Simulation summary

Calculations on H-saturated Ge(110) (one H bonded to each top Ge atom) after 1.5 H per nm² has been adsorbed (1.36 nm² cell) with r2SCAN+rVV10 (remark: a rebuilt layer, which a real surface needn't reach) yield an initial-state mean Bader charge of the surface germanium atoms that go on to bond 1 added H of 0.15 e, a post-modification mean Bader charge of surface Ge bound to 1 added H of 0.48 e, a dbb(Ge–Ge), mean over intact back bonds, before modification, surface Ge bonded to 1 added H of 2.441 Å and a mean interatomic distance along intact Ge–Ge back bonds in the modified surface, for surface Ge binding 1 added H of 2.439 Å. Calculations on interstitial H (charge +1; 0.7 Å into the amorphous HfO2 from the interface; nearest its centre are H at 0.0 Å, O at 1.0 Å and O at 1.6 Å) in a stack of a-HfO₂ on a-Al₂O₃ with PBEsol on HSE06 geometries (remark: atoms' shifts narrowly missed their lab check; one small model of the interface; includes a wider rearrangement of the stack) yield a defect-induced O 1s XPS binding energy shift in the initial-state approximation for the one atom of the highest-valued of 3 types located 3.1 Å from the center of the defect of 0.25 eV, a defect-induced chemical shift of the oxygen 1s binding energy (initial state, one atom, lower-valued of 2 environments at 3.2 Å from the defect centre) of -0.15 eV, a defect-induced chemical shift of the oxygen 1s binding energy (initial state, one atom, higher-valued of 2 environments at 3.2 Å from the defect centre) of 0.13 eV and a defect-induced initial-state Al 2p core-level shift for one atom 3.5 Å from the defect center of 0.11 eV. Calculations on an O atom (neighbours Ga at 1.86 Å (which has 4 O), In at 2.06 Å (6 O), In at 2.09 Å (6 O)) in amorphous In-Ga oxide (In:Ga = 2:1) (defect-free, quenched sample 7, 1 eV broadening, energy scale calibrated to ZnO's measured peak) with LAK with a full core hole on r2SCAN geometries (remark: not checked against measurements; a learned potential made the glass) yield a cross section at the 1st of 3 maxima in the O K-edge NEXAFS spectrum of 0.82 Mb, an O K-edge absorption cross section at the 2nd of 3 peaks of 0.85 Mb and an oxygen K-edge X-ray absorption cross section at peak 3 of 3 of 0.72 Mb. Calculations on an O atom (bonded to 1 In and 3 Zn at 1.94 to 2.19 Å) in a-In–Ga–Zn–O with cation ratio In:Ga:Zn = 2:1:3 (defect-free, quenched sample 3) with HSE06 on r2SCAN geometries (remark: such values missed their lab check; a learned potential made the glass) yield a C_Q(¹⁷O) of 1.43 MHz. With r2SCAN+rVV10, we obtain for ZnEt2 adsorbed on hydroxylated tetragonal SrTiO3(001), SrO-ended, with 3.3 OH that bridge two Sr and 3.3 lattice OH per nm² (coverage 0.83 per nm², intact) (remark: the real surface's reconstruction is left out; the surface is metastable, as it has a lower form; a bond of the surface opens) a Bader net charge on the adsorbed molecule or its fragments of -0.15 e and a change in vacuum level on adsorption of 0.69 eV. With HSE06 hybrid DFT, we obtain for a Mg-on-Ge substitution (Mg_Ge) in hexagonal GeO₂ (charge -1, spin 1/2, about C2 symmetry, nucleus: Mg with 4 O at 1.87 to 1.97 Å, part of the defect, 1.96 Å from the atom with the most spin) (remark: the isotropic part lacks core polarization) an isotropic part of the ²⁵Mg hyperfine tensor of 4.24 MHz and a b(²⁵Mg) = (A∥ − a)/2 of 0.13 MHz. Calculations on F atom transfer from adsorbed SiClF₃ to the Si-terminated Mo₅Si₃(110) surface, leaving SiClF₂* with rev-vdW-DF2 (remark: this method missed its lab check; DFT didn't follow the whole path) yield an activation energy from the adsorbed reactant of 0.79 eV and a transition-state energy relative to the gas-phase reactant of 0.52 eV. With LAK on r2SCAN geometries, we obtain for an O atom (bonded to 2 In and 1 Zn; 3.66 Å from the defect) at an O vacancy with one H 3.9 Å away (charge +1; as H on metal; the missing O was bonded to 1 In and 3 Zn; the metals nearest to the vacant site are Zn at 2.0 Å, Zn at 2.1 Å, Zn at 2.4 Å, In at 2.5 Å and In at 3.0 Å) in a-In–Ga–Zn–O with cation ratio In:Ga:Zn = 3:1:1 (remark: such values missed their lab check; a learned potential made the glass) a C_Q(¹⁷O) of 4.36 MHz. Calculations on the gas-phase dissociative ionization e⁻ + SrCp2 → SrCp + Cp⁺ + 2 e⁻ with CCSD(T)//ωB97X-D3(BJ) (remark: not checked against measurements) yield a thermodynamic energy threshold E_thr at 0 K of 12.26 eV. With RPBE-D3//r2SCAN+rVV10, we obtain for Ti(OiPr)4 adsorbed on bare MgO(100) (coverage 0.57 per nm², intact) (remark: not checked against measurements) an adsorption energy (negative if bound) of -2.45 eV. With DD-PBE0 on HSE06 geometries, we obtain for a substitutional Li impurity (Li_C) in cubic diamond (C) (charge -1, spin 1, about Cs symmetry, nucleus: C with 3 C at 1.47 to 1.49 Å and 1 Li at 1.68 Å, 2.85 Å from the atom with the most spin) a ¹³C isotropic hyperfine parameter a_iso of 14.9 MHz, a dipolar part of the ¹³C hyperfine interaction, (A∥ − A_iso)/2 of 8.54 MHz and a spin-up minus spin-down electron count in the atom's Voronoi cell of 0.134 electrons. Calculations on a freestanding 1.25 nm thick membrane with (101) surface orientation, made of IrSi in Pnma (18 atomic layers, both faces Ir-terminated and cut 0.21 Å above the next Si layer, 300 K, current along [010]) with r2SCAN meta-GGA (remark: not checked against measurements; magnetic here, unlike the bulk, perhaps spuriously; functionals differ widely on its moments) yield a width-normalised Sharvin conductance GSh/W of 9.52 G₀/nm, a ballistic conductance per unit area of 0.591 ×10¹⁵ S/m², a ratio of ballistic conductance per cross-sectional area to that of the bulk of 0.869, a ratio of electrical conductivity to that of the bulk for a common constant relaxation time of 0.695 and a ratio of majority-spin to total ballistic conductance of 53 %. Calculations on the H–Ca complex (Hᵢ–Ca_Hf) in m-HfO₂ (charge 0, spin 1/2, about C1 symmetry, nucleus: O with 2 Hf at 2.07 to 2.12 Å, 1 O at 2.31 Å and 1 Ca at 2.48 Å, with the most spin) with HSE06 hybrid DFT (remark: this charge is never the stable one) yield an isotropic ¹⁷O hyperfine constant A_iso of -54.8 MHz, an A_dip(¹⁷O) (A∥ = A_iso + 2A_dip) of -98.3 MHz, a CQ(¹⁷O) of -11.2 MHz, a quadrupole asymmetry parameter of 0.34, a spin-up minus spin-down electron count in the atom's Voronoi cell of 0.636 electrons and a s contribution to the site's PAW-sphere spin magnetisation of 0.011 electrons. With r2SCAN+rVV10, we obtain for rock salt ZnO with Na on 4.17% of the cation sites and In on 4.17% of the cation sites (stress-free, one quasi-random Zn44Na2In2O48 cell) an effective CN of Zn of 5.9, an average length of bonds to Zn of 2.129 Å, an effective CN of In of 6.0, an average length of bonds to In of 2.160 Å, an effective CN of Na of 6.0 and an average length of bonds to Na of 2.269 Å. Calculations on wurtzite GaN with Ca on 16.7% of the cation sites and Nb on 8.33% of the cation sites (stress-free, one quasi-random Ga36Ca8Nb4N48 cell, lowest unconstrained path found for polarization reversal in 48 formula units) with r2SCAN meta-GGA (remark: not checked against measurements) yield a transition-state energy for polarization switching, relative to the initial polar state of 80.7 meV per formula unit. With PBEsol ΔSCF on r2SCAN+rVV10 geometries, we obtain for a surface O atom (bonded to H and 2 Al, and to W of the adsorbate; donating an H bond to O; 1.3 Å below the adsorbate-free surface's top heavy atom) beside intact adsorbed W(NtBu)2(NMe2)2 on non-crystalline Al₂O₃ carrying 7.2 OH per nm² of surface (coverage 0.45 per nm²) (remark: its lab check passed, but had no case like this; one small patch, and a learned potential made the glass; the surface is metastable, as it has a lower form; at best metastable, as a reacted form is lower) a binding energy Eb of the oxygen 1s level with respect to the vacuum level of the surface without adsorbates (calibrated to one measured line) of 537.14 eV and an O 1s chemical shift referenced to the substrate's own O 1s line of 1.10 eV.